Q: What does r²SCAN+rVV10 give for Cu3TaTe2Se2 (Cmm2)?
A: The elastic constant C44 is 23.7 GPa, the elastic constant C55 is 22.1 GPa and the elastic constant C66 is 27.6 GPa.

Q: What does r²SCAN+rVV10 give for C₁₀H₁₀F₂S₂ (P-1)?
A: The elastic constant C11 is 17.8 GPa, the elastic constant C12 is 8.7 GPa, the elastic constant C13 is 7.2 GPa, the elastic constant C22 is 18.7 GPa, the elastic constant C23 is 9.7 GPa and the elastic constant C33 is 20.0 GPa.